Within r2SCAN+rVV10, yttrium-doped Al0.67Sc0.33N, hexagonal BN-like polymorph with planarity enforced, 2.08% cation-site doping (stress-free, one quasi-random Al31Sc16YN48 cell) is found to have a volume per cation site of 22.09 Å^3 and a ratio of the c to the a lattice parameter of 1.247. Within r2SCAN ΔSCF, an O_N-O_N pair in beta-N4Si3 in #176 (charge 0, on the N site with 3 Si at 1.73 to 1.74 Å, atom: Si with 1 O at 1.61 Å, 2 N at 1.73 to 1.74 Å and 1 Si at 2.27 Å, 1.6 Å from the defect) (remark: such values missed their lab check; the frozen core may make Si's shifts 10 to 20% too large) is found to have a change in silicon 2p binding energy from its perfect-crystal value of -0.66 eV, an initial-state contribution to the Si 2p core-level shift relative to the perfect crystal of -0.50 eV and a final-state contribution to the Si 2p core-level shift relative to the perfect crystal of -0.16 eV. Within r2SCAN+rVV10, wurtzite-type GaN with calcium substituted on 8.33% and hafnium on 8.33% of the cation sites (stress-free, one quasi-random Ga40Ca4Hf4N48 cell, single domain) (remark: not checked against measurements) is found to have a stiffness matrix element C11 of 299 GPa, a stiffness matrix element C12 of 134 GPa, a stiffness matrix element C13 of 110 GPa, a stiffness matrix element C33 of 299 GPa and a stiffness matrix element C44 of 80 GPa. Within r2SCAN ΔSCF, an In atom (with a share of the trapped electrons; neighbours O at 2.16, 2.18, 2.18 and 2.59 Å; nearest metal Zn at 3.03 Å; 2.01 Å from the defect) at an O vacancy (charge 0; the missing O was bonded to 2 In and 1 Zn; nearest metals In at 2.0 Å, Zn at 2.1 Å, In at 2.6 Å, In at 2.7 Å and Ga at 3.4 Å) in In-Ga-Zn oxide (amorphous, 3:1:1 metal atomic ratio) (remark: not checked against measurements; a learned potential made the glass; it may ionize in a larger cell) is found to have a ΔBE(In 3d) relative to the In mean in the defect-free film of -0.70 eV. the gas-phase reaction GeH3(OtBu) → GeH2(OtBu) + H was studied in ωB97M-V//PBE0-D3(BJ), where its bond-breaking enthalpy at 298 K equals 341.8 kJ mol⁻¹, its Gibbs energy change on reaction at 298 K and 1 bar equals 306 kJ mol⁻¹, its Gibbs energy change on reaction at 500 K and 1 bar equals 282 kJ mol⁻¹ and its Gibbs energy change on reaction at 700 K and 1 bar equals 256 kJ mol⁻¹. An In atom (bonded to 6 O; 3.60 Å from the defect) at interstitial H (charge +1; as a hydroxyl; nearest metals Ga at 2.5 Å, In at 2.7 Å, Ga at 2.9 Å, Ga at 3.2 Å and In at 3.2 Å) in amorphous In-Ga oxide (In:Ga = 3:1) was studied in DFT (r2SCAN) (remark: not checked against measurements; a learned potential made the glass; without the cell's charged background, about 0.2 eV higher per unit of positive charge; with the core hole its sign may differ), where its In 1s binding energy shift in the initial-state approximation, relative to the In mean in the pristine film equals -0.13 eV and its defect-induced initial-state shift in the In 1s binding energy of the same atom equals 0.12 eV. Within DD-RSH-CAM, Er on In's site in InAl7N8 in Cm (an ordered alloy) (remark: 4f levels left out) is found to have an ε(0/+1) − Ev of 0.81 eV and an Ec − ε(0/+1) of 4.42 eV. Within ωB97M-V//ωB97X-D3(BJ), the I⁻ + NbI⁺ ion-pair channel of gas-phase NbI2 under electron impact (remark: not checked against measurements) is found to have a reaction threshold energy from thermochemistry at 0 K of 7.52 eV. Within RPBE//r2SCAN+rVV10, the reaction ZnCl* + F* + HCl(g) → ZnCl2* + HF(g) at a top Zn atom (originally bonded to 5 F) on ZnF2(110) (1.65 nm² cell) (remark: not checked against measurements; a state may be metastable) is found to have an energy change on ligand uptake of 0.03 eV. orthorhombic B2La3N4 in #71 (r2SCAN structure, axes a < b < c) was studied in DFT (r2SCAN), where its Fermi velocity averaged over the Fermi surface equals 5.52 ×10⁵ m/s. the gas-phase reaction SeEt2 + HF → SeEtF + C2H6 was studied in transition-state theory on ωB97M-V//PBE0-D3(BJ) (remark: not checked against measurements; the barrier from the reactants' complex may be much higher), where its log10(k′/s⁻¹), with k′ the pseudo-first-order rate constant at 100 Pa co-reactant and 200 °C equals -29.4, its log10(k′/s⁻¹), with k′ the pseudo-first-order rate constant at 100 Pa co-reactant and 300 °C equals -23.7 and its log10(k′/s⁻¹), with k′ the pseudo-first-order rate constant at 100 Pa co-reactant and 400 °C equals -19.6. Within a collision-limit estimate on ωB97M-V//PBE0-D3(BJ), the gas-phase reaction As(nPr)3 → As(nPr)2 + nPr (remark: not checked against measurements) is found to have a log₁₀ of the upper-bound high-pressure-limit rate coefficient in s⁻¹ at 200 °C of -8.2, a log₁₀ of the upper-bound high-pressure-limit rate coefficient in s⁻¹ at 300 °C of -3.1 and a log₁₀ of the upper-bound high-pressure-limit rate coefficient in s⁻¹ at 400 °C of 0.5. Within rev-vdW-DF2, CH2C(CH)O on Ru(0001) is found to have a minimum bond length from adsorbed-species carbon to surface ruthenium of 2.02 Å, a minimum bond length from adsorbed-species oxygen to surface ruthenium of 2.06 Å, a longest C–H bond in the adsorbed species of 1.13 Å, a length of the longest C-C bond within the adsorbed species of 1.48 Å and an internal C-O bond length of the adsorbate of 1.33 Å. Within r2SCAN+rVV10//rev-vdW-DF2, solid Ti(C4H9Se)2(C5H5)2 (C4H9Se has SMILES CC(C)(C)[Se-]) (molecular crystal, space group C2/c, 2 formula units per primitive cell, an ordered model of a disordered crystal) (remark: the same calculation in rev-vdW-DF2 missed its lab check on differences between like compounds; melting and decomposition are ignored) is found to have a log10 vapour pressure (Pa) at 25 °C of -7.0, a log10 vapour pressure (Pa) at 200 °C of 1.2, a log10 vapour pressure (Pa) at 250 °C of 2.5, a log10 vapour pressure (Pa) at 300 °C of 3.6 and a T_sub at a vapor pressure of 1 Torr of 508 K. H_i in a melt-quenched a-InGaZnO4 model, dT/dt = -3 K/ps during the quench (168-atom sample no. 5, Fermi level at the conduction band minimum, against ½H2) was studied in DD-PBE0 (remark: a learned potential made the glass; not checked against measurements), where its formation energy of the most favorable site in the +1 charge state equals -0.43 eV and its lowest formation energy over sites at charge -1, considering only hydride configurations at -1 equals 0.26 eV. Ga(NMe2)3 adsorbed on bare Cu(111) (coverage 0.67 per nm², intact) was studied in r2SCAN+rVV10, where its min. d(Ga–Cu), adsorbate Ga to surface Cu equals 2.48 Å, its min. d(N–Cu), adsorbate N to surface Cu equals 2.07 Å, its largest change in Ga–N bond distance upon adsorption equals 0.161 Å and its largest change in C–N bond distance upon adsorption equals 0.025 Å. a-InGaZnO (In:Ga:Zn = 3:1:2) with one O atom replaced by F (at an O site originally bonded to Zn at 1.96 Å, Zn at 2.05 Å, In at 2.11 Å, In at 2.31 Å) was studied in hybrid DFT (HSE06) (remark: a learned potential made the glass; not checked against measurements; one site in one model), where its O vacancy filling energy relative to ½F2 (q = 0 empty, q = +1 filled, EF at the CBM, negative if exothermic) equals -4.79 eV and its O vacancy filling energy relative to ½F2 (q = +2 empty, q = +1 filled, EF at the CBM, negative if exothermic) equals -4.20 eV. Within LC-ωPBE-D3(BJ)/SMD//B3LYP-D4, H3PO4-induced scission of the Si–O linkage of Si(OH)3-OH in the aqueous phase (3 further explicit waters, etchant at 1 mol/L, associative path) (remark: this method missed its lab check; the change with temperature is unreliable) is found to have a log₁₀(k_TST/s⁻¹) per bond (80 °C, [etchant] = 1 M) of 2.3 and a log₁₀(k_TST/s⁻¹) per bond (160 °C, [etchant] = 1 M) of 2.2. gaseous TaBr4 (10 Pa in 100 Pa of N2) was studied in unimolecular rate theory on CCSD(T)//PBE0-D3(BJ) (remark: the same calculation in ωB97M-V missed its lab check on main-group rates; a ground state's spin is unsure), where its common logarithm of the upper bound to the total one-step unimolecular thermal decomposition rate in s⁻¹ at 100 °C equals -34.1, its common logarithm of the upper bound to the total one-step unimolecular thermal decomposition rate in s⁻¹ at 200 °C equals -23.5, its common logarithm of the upper bound to the total one-step unimolecular thermal decomposition rate in s⁻¹ at 300 °C equals -16.8 and its common logarithm of the upper bound to the total one-step unimolecular thermal decomposition rate in s⁻¹ at 400 °C equals -12.3. Pt_3/ML-MoS2 (ML = monolayer) (lowest heaped or upright form) was studied in r2SCAN+rVV10, where its closest Pt···Pt contact within the cluster equals 2.44 Å, its closest contact with a surface S atom equals 2.21 Å, its Bader charge transfer from the cluster to the support (positive when the cluster loses electrons) equals 0.05 e, its net Hirshfeld spin moment of the cluster equals 0.0 Bohr magnetons and its E_adh (vs. isolated cluster at its as-adsorbed geometry, positive if bound) equals 3.52 eV. wurtzite GaN with Lu on 33.3% of the cation sites (stress-free, one quasi-random Ga32Lu16N48 cell, single domain) was studied in DFT (PBEsol) (remark: the same calculation in r2SCAN+rVV10 missed its lab check), where its d33 piezoelectric coefficient equals 14.5 pm/V, its d31 piezoelectric coefficient equals -6.0 pm/V, its d15 piezoelectric coefficient equals -4.1 pm/V and its effective thin-film piezoelectric constant d33,f, clamped in plane, along c equals 8.04 pm/V. Within optB88-vdW//rev-vdW-DF2, the reaction CH3NH2* → CH2NH2* + H* on Al-terminated θ-CuAl2(001) (remark: the same calculation in rev-vdW-DF2 missed its lab check) is found to have a forward barrier Ea,fwd, referenced to the adsorbed reactant of 1.62 eV and an Ea,app (from the gas-phase reactant) of 0.48 eV. the ligand-exchange pathway from Ti(CH3)Cl3 + Al(CH3)3 to Ti(CH3)2Cl2 + Al(CH3)2Cl in the gas phase was studied in ωB97X-D3(BJ), where its ΔrS(298 K, 1 bar) equals 16.2 J/(mol K) and its zero-point energy difference (products minus reactants) equals -1.9 kJ mol⁻¹. Within DFT (PBEsol), orthorhombic tantalum osmium telluride TaOsTe4 in #31 (r2SCAN structure, axes a < b < c) (remark: without dispersion, so weakly bound layers or chains may lie too far apart) is found to have a Fermi velocity averaged over the Fermi surface of 2.84 ×10⁵ m/s.